Computed values

According to r2SCAN meta-GGA, an O atom (bonded to 1 In, 1 Ga and 2 Zn; 3.17 Å from the defect) at an O vacancy holding one H (charge -1; as H on metal; the missing O was bonded to 1 In, 1 Ga and 1 Zn; nearest metals Ga at 1.4 Å, In at 1.7 Å, Zn at 2.2 Å, Zn at 3.3 Å and In at 3.5 Å) in am-InGaZnO₄ (remark: such values missed their lab check; a learned potential made the glass; metals trap two of the electrons, and in HSE06 such forms are almost never as stable as charge +1) has a ¹⁷O quadrupole coupling C_Q (eQV_zz/h) of 3.29 MHz and a quadrupolar asymmetry parameter η_Q of 0.56.
At the r2SCAN+rVV10 level, the reaction SiH2(NEt2)2 → C8H21N2Si* + H* (by C-H scission; SiH2(NEt2)2 = bis(diethylamino)silane) on clean Ru(0001) surface (1.57 nm² supercell) (remark: other bonds change too) shows a q_Bader of the reacting Ru atom at the transition state of 0.07 e, a q_Bader of the reacting C atom at the transition state of -0.17 e and a q_Bader of the reacting H atom at the transition state of -0.04 e.